* MgMnO3 ilmenite: r2SCAN+U bulk modulus K 182 GPa
* tetragonal intermetallic Mn2RhPb (space group I-4m2): DFT (r2SCAN) bulk modulus K 110 GPa
* hexagonal strontium silver phosphide SrAgP (space group P6_3/mmc): DFT (r2SCAN) bulk modulus K 62 GPa
* hexagonal intermetallic YV6Sn6 (space group P6/mmm): r2SCAN+rVV10 bulk modulus K 133 GPa